Cd$_{2}$(OH)$_{2}$ClF(010) (space group Pmc2$_{1}$), against: Si by r²SCAN+rVV10 => VBM depth below vacuum (semi-local functional) 7.39 eV, semilocal EA 4.32 eV
Mg2AsN3 (space group Cmc21), (110) surface by r2SCAN => γ$_{surf}$ 1.68 J m-2
Ag5Al (space group P-62m), (11-20) surface by r2SCAN => γ$_{surf}$ 0.96 J m-2
KPaP$_{2}$ (space group R$\bar{3}$m) by HSEsol => theoretical minimum vertical gap between the valence and conduction bands 2.13 eV, theoretical E$_{g}$^SOC 1.98 eV, volumetric mass density 5.14 g cm⁻³, E$_{compound}$ − E$_{competing}$ phases -5 meV per atom
MnTaW6Se16 (space group Amm2) by r²SCAN+rVV10 => atomic volume 20.8 Å^3/atom
Sr$_{2}$Bi$_{2}$O$_{7}$(001) (space group Imma) by r2SCAN (remark: may be polar) => γ$_{surf}$ 0.98 J m-2
Pd$_{4}$Be$_{3}$P (space group I4/mmm) by r2SCAN => magnetic moment per atom 0.00 μB per atom
Ga$_{6}$SnO$_{10}$F$_{2}$ (space group C2/m) by rev-vdW-DF2 => ΔH$_{f}$ -2.02 eV/atom